DFT results

Calculations on CuMn₃Zn₄ (space group Cmmm) (+2.4% shear deformation between [010] and [001]) with DFT-PBEsol yield a magnetic moment of 1.03 μB/atom.
With DFT-PBE, we obtain for CoRh (space group R-3m) a magnetic moment of 0.93 μB/atom.